Simulation summary

Q: What does a collision-limit estimate on ωB97M(2)//PBE0-D3(BJ) with Lindemann falloff give for the gas-phase reaction WO2I → WOI + O (remark: not checked against measurements)?
A: The log10 of the upper-bound rate coefficient in s⁻¹ (300 °C, 100 Pa N2 buffer gas) is -48.6.

Task: estimate the a collision-limit estimate on ωB97M(2)//PBE0-D3(BJ) with Lindemann falloff result for the gas-phase reaction Ni(iPr-dad)2 → Ni(CH3CH(CH3)NCHCHNCHCH3)(iPr-dad) + CH3 (iPr-dad: 1,4-diisopropyl-1,4-diazabutadiene) (remark: not checked against measurements; a ground state's spin is unsure).
Answer: log10 of the upper-bound rate coefficient in s⁻¹ (300 °C, 100 Pa N2 buffer gas) -1.5

Task: estimate the a collision-limit estimate on PBE0-D3(BJ) with Lindemann falloff result for the gas-phase reaction CH3C(CH3)NC(CH3)O → CH3C(CH3)N + CH3CO (remark: not checked against measurements).
Answer: log10 of the upper-bound rate coefficient in s⁻¹ (300 °C, 100 Pa N2 buffer gas) -9.6

Task: estimate the a collision-limit estimate on CCSD(T)//PBE0-D3(BJ) with Lindemann falloff result for the gas-phase reaction MoOI3 → MoOI2 + I (remark: not checked against measurements).
Answer: log10 of the upper-bound rate coefficient in s⁻¹ (300 °C, 100 Pa N2 buffer gas) -4.2

Task: estimate the a collision-limit estimate on ωB97M(2)//PBE0-D3(BJ) with Lindemann falloff result for the gas-phase reaction Ru(EtCp)2 → Ru(EtCp) + EtCp (remark: not checked against measurements; far from the other functionals).
Answer: log10 of the upper-bound rate coefficient in s⁻¹ (300 °C, 100 Pa N2 buffer gas) -35.1

Q: What does transition-state theory on ωB97M(2)//PBE0-D3(BJ) with Lindemann falloff give for the gas-phase reaction Al(MeCp)(CH3)2 → AlH(CH3)2 + cyclo[C(CH2)CHCHCHCH] (remark: the same calculation in ωB97M-V missed its lab check on main-group rates; the saddle lies below the separated products; a bond opens before this saddle, over an unknown barrier)?
A: The log10 of the upper-bound rate coefficient in s⁻¹ (300 °C, 100 Pa N2 buffer gas) is -4.6.

Q: What does a collision-limit estimate on ωB97M-V//PBE0-D3(BJ) with Lindemann falloff give for the gas-phase reaction SiH3OC(CF3)(CHC(CF3)(O)) → SiH2OC(CF3)(CHC(CF3)(O)) + H (remark: not checked against measurements)?
A: The log10 of the upper-bound rate coefficient in s⁻¹ (300 °C, 100 Pa N2 buffer gas) is 0.3.

Q: What does a collision-limit estimate on ωB97M(2)//PBE0-D3(BJ) with Lindemann falloff give for the gas-phase reaction Pt(CH3)2(cod) → Pt(CH3)2 + cod (cod: 1,5-cyclooctadiene) (remark: not checked against measurements)?
A: The log10 of the upper-bound rate coefficient in s⁻¹ (300 °C, 100 Pa N2 buffer gas) is -3.2.

Q: What does a collision-limit estimate on r2SCAN-D4//PBE0-D3(BJ) with Lindemann falloff give for the gas-phase reaction AlH(CH3)2 → Al(CH3)2 + H (remark: not checked against measurements)?
A: The log10 of the upper-bound rate coefficient in s⁻¹ (300 °C, 100 Pa N2 buffer gas) is -14.6.

Q: What does a collision-limit estimate on PBE0-D3(BJ) with Lindemann falloff give for the gas-phase reaction BH2OCH(CH2N(CH3)2)(CH3) → BH2OCH(CH2NCH3)(CH3) + CH3 (remark: not checked against measurements)?
A: The log10 of the upper-bound rate coefficient in s⁻¹ (300 °C, 100 Pa N2 buffer gas) is -5.1.

Task: estimate the a collision-limit estimate on ωB97M-V//PBE0-D3(BJ) with Lindemann falloff result for the gas-phase reaction BH2OC(CH3)(CHC(CH3)(O)) → BHOC(CH3)(CHC(CH3)(O)) + H (remark: not checked against measurements).
Answer: log10 of the upper-bound rate coefficient in s⁻¹ (300 °C, 100 Pa N2 buffer gas) -5.9

Task: estimate the transition-state theory on PBE0-D3(BJ) with Lindemann falloff result for the gas-phase reaction Ir(hfac)(CO)2 → Ir(CF3)(CO)2 + CF3C(O)CHCO (hfac: hexafluoroacetylacetonate) (remark: the same calculation in ωB97M-V missed its lab check on main-group rates; the saddle lies below the separated products; a bond opens before this saddle, over an unknown barrier).
Answer: log10 of the upper-bound rate coefficient in s⁻¹ (300 °C, 100 Pa N2 buffer gas) -9.9